{"compound": "trigonal ordered Ga0.5In0.5N", "space_group": "No. 156", "method": "DFT-PBEsol", "length of lattice vector a [angstrom]": 3.356, "c-axis lattice parameter [angstrom]": 5.503, "ρ_calc [g/cc]": 6.574, "mean nearest-neighbour (NN) spacing [angstrom]": 1.995}
{"compound": "orthorhombic Bi2Co2In2O9", "space_group": "No. 55", "method": "PBE+U", "length of lattice vector a [angstrom]": 8.116, "length of lattice vector b [angstrom]": 8.491, "c-axis lattice parameter [angstrom]": 6.131}
{"compound": "δ′-NbN", "space_group": "P63/mmc", "system": "-1% biaxial strain in the (0001) plane", "method": "DFT-PBEsol", "length of lattice vector a [angstrom]": 2.928, "c-axis lattice parameter [angstrom]": 5.534, "ρ_calc [g/cc]": 8.641, "mean nearest-neighbour (NN) spacing [angstrom]": 2.185, "distance from niobium to the closest atom in its first coordination shell [angstrom]": 2.185, "longest Nb bond length in the first coordination shell [angstrom]": 2.185, "measured": "unstrained NbN (fcc, Fm-3m): density = 8.4 g/cm³ (298 K); unstrained NbN (hexagonal, P63/mmc): a = 2.968, c = 5.548 Å"}
{"compound": "tetragonal ordered CdS0.5Te0.5", "space_group": "No. 115", "method": "DFT-PBEsol", "length of lattice vector a [angstrom]": 4.353, "c-axis lattice parameter [angstrom]": 6.116, "ρ_calc [g/cc]": 5.510, "mean nearest-neighbour (NN) spacing [angstrom]": 2.612}
{"compound": "monoclinic hafnium(IV) selenide", "space_group": "No. 14", "method": "DFT-PBE", "length of lattice vector a [angstrom]": 6.423, "length of lattice vector b [angstrom]": 6.694, "c-axis lattice parameter [angstrom]": 6.696, "ρ_calc [g/cc]": 7.858, "mean nearest-neighbour (NN) spacing [angstrom]": 2.669, "conventional unit-cell parameter β [°]": 99.00, "measured": "HfSe2 (P-3m1): density = 7.46 g/cm³"}
{"compound": "tetragonal PbTiO3", "space_group": "P4mm", "system": "-1.5% biaxial strain in the (110) plane", "method": "DFT-PBEsol", "length of lattice vector a [angstrom]": 3.863, "ρ_calc [g/cc]": 8.168, "mean nearest-neighbour (NN) spacing [angstrom]": 2.001, "distance from lead to the closest atom in its first coordination shell [angstrom]": 2.518, "longest Pb bond length in the first coordination shell [angstrom]": 2.794, "εzz (z normal to the (110) plane) [%]": 0.865, "measured": "unstrained PbTiO3 (P4mm): density = 7.9 g/cm³ (single crystal); unstrained PbTiO3 (tetragonal perovskite, P4mm): a = 3.895, c = 4.146 Å (298 K)"}
{"compound": "monoclinic AlGaInN3", "space_group": "No. 8", "system": "Cm site ordering, fraction of unlike pairs = 71%", "method": "DFT-PBEsol", "length of lattice vector a [angstrom]": 10.84, "length of lattice vector b [angstrom]": 3.247, "c-axis lattice parameter [angstrom]": 4.622, "ρ_calc [g/cc]": 5.724, "mean nearest-neighbour (NN) spacing [angstrom]": 1.942}
{"compound": "TaRuN2", "space_group": "P-6", "system": "at 3 GPa", "method": "DFT-PBE", "length of lattice vector a [angstrom]": 5.150, "c-axis lattice parameter [angstrom]": 5.754, "ρ_calc [g/cc]": 11.69, "mean nearest-neighbour (NN) spacing [angstrom]": 2.035, "distance from tantalum to the closest atom in its first coordination shell [angstrom]": 2.141, "longest Ta bond length in the first coordination shell [angstrom]": 2.166}
{"compound": "Mo2Se3Te", "space_group": "P3m1", "system": "+0.8% biaxial strain in the (0001) plane", "method": "PBE+D3(BJ)", "length of lattice vector a [angstrom]": 3.358, "c-axis lattice parameter [angstrom]": 12.92, "ρ_calc [g/cc]": 7.323, "mean nearest-neighbour (NN) spacing [angstrom]": 2.568, "distance from molybdenum to the closest atom in its first coordination shell [angstrom]": 2.533, "longest Mo bond length in the first coordination shell [angstrom]": 2.706}
{"compound": "orthorhombic Ag2Ge2Mn2O7", "space_group": "No. 40", "method": "PBE+U", "length of lattice vector a [angstrom]": 14.48, "length of lattice vector b [angstrom]": 9.990, "c-axis lattice parameter [angstrom]": 5.360}
{"compound": "rhombohedral Au2In3Sn", "space_group": "No. 160", "method": "DFT-r2SCAN", "length of lattice vector a [angstrom]": 4.674, "c-axis lattice parameter [angstrom]": 22.84, "ρ_calc [g/cc]": 9.879, "mean nearest-neighbour (NN) spacing [angstrom]": 2.842}
{"compound": "wurtzite aluminum monophosphide", "space_group": "No. 186", "method": "DFT-PBEsol", "length of lattice vector a [angstrom]": 3.859, "c-axis lattice parameter [angstrom]": 6.337, "ρ_calc [g/cc]": 2.355, "mean nearest-neighbour (NN) spacing [angstrom]": 2.365, "distance from phosphorus to the closest atom in its first coordination shell [angstrom]": 2.365, "longest P bond length in the first coordination shell [angstrom]": 2.375, "measured": "AlP (cubic, F-43m): density = 2.4 g/cm³ (300 K)"}
{"compound": "monoclinic ordered WGe0.8Si1.2", "space_group": "No. 8", "method": "DFT-PBEsol", "length of lattice vector a [angstrom]": 12.58, "length of lattice vector b [angstrom]": 3.246, "c-axis lattice parameter [angstrom]": 10.27, "ρ_calc [g/cc]": 10.92, "mean nearest-neighbour (NN) spacing [angstrom]": 2.608, "conventional unit-cell parameter β [°]": 90.05}
{"compound": "h-BN", "space_group": "P63/mmc", "method": "rev-vdW-DF2", "length of lattice vector a [angstrom]": 2.512, "c-axis lattice parameter [angstrom]": 6.585, "ρ_calc [g/cc]": 2.291, "mean nearest-neighbour (NN) spacing [angstrom]": 1.450, "shortest B nearest-neighbor distance [angstrom]": 1.450, "measured": "a = 2.507 Å (hexagonal), density = 2.25 g/cm³ (graphite-like, crystal specific gravity)"}
{"compound": "rhombohedral Li7NbO6", "space_group": "No. 146", "system": "biaxial ε∥ = -1%, (0001) plane", "method": "DFT-PBEsol", "length of lattice vector a [angstrom]": 5.465, "c-axis lattice parameter [angstrom]": 14.64, "ρ_calc [g/cc]": 3.124, "mean nearest-neighbour (NN) spacing [angstrom]": 1.904, "distance from niobium to the closest atom in its first coordination shell [angstrom]": 1.982, "longest Nb bond length in the first coordination shell [angstrom]": 2.025}
{"compound": "WMoS2Se2", "space_group": "P3m1", "method": "r²SCAN+D3(BJ)", "length of lattice vector a [angstrom]": 3.233, "c-axis lattice parameter [angstrom]": 12.67, "ρ_calc [g/cc]": 7.262, "mean nearest-neighbour (NN) spacing [angstrom]": 2.447}